We ran r²SCAN-L on CdInAsS (R3m, #160) (under uniaxial strain of +1.5% in the [0001] direction, other dimensions fixed) and found that its strain energy Es is 1.539 meV atom⁻¹ and its tension-positive uniaxial stress is 1.513 GPa.

We ran DFT-LDA on In3P2As (P6_3mc, #186) (remark: doubtful: the gap is so narrow that the bands may be inverted) and found that its hole effective mass (harmonic mean over directions) is 0.065 mₑ.

When Cs2Na3LiF6 (C2, #5) is calculated with DFT-LDA, the conduction-band effective mass is 0.50 mₑ.

When MgCdZnO3 (P-3m1) (-2% uniaxial strain along [0001]) is calculated with DFT (PBEsol), the strain energy Es is 2.933 meV atom⁻¹ and the tension-positive uniaxial stress is -4.364 GPa.

When LiCdPTe4 (I-4) (-1.6% uniaxial strain along [110]) is calculated with PET-OMat-S (machine-learned potential), the strain energy Es is 0.315 meV atom⁻¹ and the tension-positive uniaxial stress is -0.182 GPa.

We ran r2SCAN meta-GGA on InAl3P3Sb (P3m1) and found that its enthalpy of formation is -0.46 eV/atom.

We ran r²SCAN+rVV10 on ZrNiAl (P6_3/mmc, #194) and found that its volume per atom is 15.7 Å³/atom.

When PbGeTe4 (I422, #97) is calculated with HSE06 hybrid DFT, the volume per atom is 30.8 Å³/atom.

We ran r2SCAN meta-GGA on Mn2CoZn (P4mm, #99) (biaxial ε∥ = +0.75%, (100) plane) and found that its volume per atom is 13.6 Å³/atom.

When CrRh4CuGa2 (P4/mmm, #123) (at 5 GPa) is calculated with HSE06 hybrid DFT, the N(E) within ~0.4 eV of EF is 0.260 states/eV per atom and the maximum local spin moment is 2.985 μB.

When MgHfN2 (R-3m, #166) (lattice parameters set to MgTiN2 values) is calculated with r2SCAN meta-GGA, the nearest-neighbor distance averaged over all atoms is 2.132 angstrom and the mean distance between the hafnium site and the 6 closest atoms is 2.125 angstrom.

When SrSc2O4 (strontium scandate) (Fd-3m, #227) is calculated with HISS, the computed direct band gap is 6.622 eV.

We ran r²SCAN+rVV10 on NiCu2Sn4 (C2/m, #12) and found that its enthalpy of formation is -0.05 eV/atom.

We ran DFT-LDA on InGeS3 (C2/m) and found that its enthalpy of formation is -0.49 eV/atom.

When GeCO2Cl (C2/m, #12) is calculated with HSE06 hybrid DFT, the computed band-gap energy is 3.69 eV.

We ran DFT (PBEsol) on V2GeO (R3m, #160) and found that its N(E) within ~0.2 eV of EF is 1.083 states/eV per atom and its mean Fermi speed is 1.699 10⁵ m/s.

When LuYTl2Te3S (Pm, #6) is calculated with DFT (PBEsol), the volume per atom is 30.7 Å³/atom.

We ran r2SCAN meta-GGA on AuAg2Zn (I-4m2, #119) (lattice parameters set to AuCu2Zn values) and found that its N(E) within ~0.2 eV of EF is 0.240 states/eV per atom, its mean Fermi speed is 13.49 10⁵ m/s, its direction-averaged Drude plasma frequency is 9.449 eV, its intraband plasma frequency ωp (E ∥ ab) is 9.098 eV, its ωp ∥ c is 10.11 eV and its orientation-averaged ρλ product is 7.789 10⁻¹⁶ Ω m².

We ran PBEsol+DMFT on layered lithium niobite (biaxial ε∥ = +1%, (10-10) plane) and found that its long-time d-shell moment in the paramagnet (maximum over sites) is 0.065 μB and its largest instantaneous d-electron local moment is 1.512 μB.

When BaRhZn2 (R3m, #160) is calculated with SCAN, the N(E) within ~0.2 eV of EF is 0.477 states/eV per atom and the mean Fermi speed is 4.335 10⁵ m/s.

When Sr2In2O5 (I-42m, #121) is calculated with r²SCAN+D4, the conduction-band effective mass is 0.33 mₑ.

When Ca2ScWS3O3 (P1, #1) is calculated with PET-OMAD-S (machine-learned potential), the volume per atom is 16.7 Å³/atom.

We ran DFT (PBEsol) on Mg2ZnSn3O6 (Fmm2, #42) and found that its G_VRH is 18.98 GPa, its aggregate Young's modulus Y (VRH) is 52.49 GPa, its maximum zone-centre vibrational frequency of the computational cell is 600.5 1/cm, its mixing energy relative to MgSnO2 and ZnSnO2 in the I4mm structure is 7.225 meV atom⁻¹, its νH is 0.383 and its aggregate compressional wave velocity VP is 4.594 km s⁻¹.

When alpha-GeSe (Pnma) (-0.5% uniaxial strain along [010]) is calculated with HSE06 hybrid DFT, the computed band-gap energy is 1.40 eV. In experiments on unstrained GeSe (Pnma), the band gap is 1.08 eV (indirect).

We ran r²SCAN+D3(BJ) on InGa3Te2S2 (P3m1) (at 3 GPa) (remark: without LO-TO splitting) and found that its highest Γ-point phonon frequency is 320 1/cm.

When SnGeBi2Se5 (R3m, #160) is calculated with rVV10, the bulk modulus is 34 GPa.

We ran PET-OMAD-S (machine-learned potential) on CaHfN2 (I4_1/amd, #141) and found that its enthalpy of formation is -1.65 eV/atom.

When Sr2NiCuP2 (P-6m2, #187) is calculated with DFT (PBEsol), the stiffness matrix element C33 is 120.1 GPa, the stiffness matrix element C44 is 42.71 GPa, the direction-averaged Drude plasma frequency is 3.452 eV, the intraband plasma frequency ωp (E ∥ ab) is 4.220 eV, the orientation-averaged ρλ product is 24.85 10⁻¹⁶ Ω m² and the bulk resistivity × MFP, basal plane is 16.91 10⁻¹⁶ Ω m².

When TaNbSi2C4 (P3m1) is calculated with HSE06 hybrid DFT (remark: doubtful: it includes the strain energy of another functional's geometry), the enthalpy of formation is -0.02 eV/atom.

When Ti6MoWGe4 (C2/m) is calculated with r2SCAN meta-GGA, the enthalpy of formation is -0.51 eV/atom.

We ran DSH+SOC on LaY2LuO6 (P3m1, #156) (biaxial ε∥ = -0.5%, (0001) plane) and found that its computed band-gap energy is 6.70 eV.

When RbLiCdO2 (C2/m, #12) (biaxial ε∥ = +3%, (001) plane) is calculated with r2SCAN meta-GGA (remark: without LO-TO splitting), the highest Γ-point phonon frequency is 484 1/cm.